Computed values

Ta2Nb2WC5 in R-3m by GGA-PBEsol -> mean atomic volume 11 Å^3/atom